When the aqueous cleavage of the Zn-O bond of Zn(OH)(H2O)2-OZn(OH)(H2O)2 (a cluster model of an oxide of In, Ga, Zn or Sn, such as IGZO or ITO) by HBr (3 further explicit waters, etchant at 1 mol/L, its parts already together, a path on which the metal first binds the new group) is calculated with ωB97M-V/SMD//B3LYP-D4 (remark: this method missed its lab check; includes the metal's uptake of water; the metal may hold too few waters; forms with a further bridge, which can be much lower, were left out), the electronic energy ΔE of the first TS (formation of the zinc-bromine bond) with the isolated reactants as zero is -126.3 kJ/mol. When H3PO4-facilitated water attack on cluster-modeled SiBN (SiF3-NHBH2) with Si-N bond rupture in an aqueous medium (extra explicit waters: 3, etchant: 1 M, mechanism: associative) is calculated with ωB97M-V/SMD//B3LYP-D4 (remark: this method missed its lab check; no saddle was found, so a constrained structure stands in for it), the electronic energy ΔE of the first TS (formation of the silicon-oxygen bond) with the isolated reactants as zero is -9.4 kJ/mol.